First-principles data

[r²SCAN] orthorhombic CuMn2Te3 in Imm2, no. 44: shear modulus μ = 10 GPa, E = 28 GPa
[r²SCAN] tetragonal AlSi2Th5 in I4/mcm, no. 140 (remark: the magnetic order is undecided): maximum local moment m_max = 0.04 Bohr magnetons, volume magnetization μ_0M = 0.03 T, unsigned degree of spin polarisation at E_F = 1 %
[r2SCAN+D4] Tm2CdO2Cl4 in P-3m1: volume per atom = 21 Å^3/atom
[r2SCAN+rVV10] monoclinic S2Sc3Se2 in C2/m, no. 12: volume per atom = 21 Å^3/atom